DFT results

Compound	Symmetry	Method	Remark	E_form [eV per atom]
Ti5MoSi4	No. 83	vdW-DF-C09	doubtful: it includes the strain energy of another functional's geometry	-0.8